We ran r2SCAN+rVV10 on the reaction Nb-O + H2S → Nb-SH + H-O of one molecule with one Nb-O bond in amorphous Nb2O5 (at one 2.01 Å bond picked for a low transition state, with the attacked Nb bonded to 5 O, and the leaving O to 2 Nb at an angle of 151° to the bond, with the molecule beside it, before it reacts) (remark: a learned potential made the glass; other bonds change too) and found that its net atomic charge on the attacked Nb (Bader) is 2.82 e, its QTAIM charge of the leaving O atom is -1.09 e, its AIM charge on the sulfur atom from the reactant molecule is 0.07 e and its QTAIM charge of the transferred H atom is 0.04 e.